DFT results

SnSi$_{9}$C$_{2}$ (Cm, no. 8), neutral hydrogen at an interstitial site (H$_\text{i}$), 36-atom supercell, elemental reference states; MACE-MPA-0 (machine-learned potential); formation enthalpy -0.05 eV
In$_{2}$GeSiO$_{7}$ (Cm, no. 8), neutral germanium interstitial (Ge$_\text{i}$), 33-atom supercell, elemental reference states; PBE+D3(BJ) (remark: doubtful: it includes the strain energy of another functional's geometry); formation enthalpy 3.45 eV
hexagonal S$_{4}$VW (P$\bar{6}$m2, No. 187), neutral S monovacancy (next to 3 W), 24-atom host supercell, chemical potentials taken from the elemental phases; PBE+D3(BJ); formation enthalpy 3.47 eV
GeSb2Se4 (R3m), neutral Ge vacancy, 28-atom cell, from the pure elements; rVV10; formation enthalpy 1.61 eV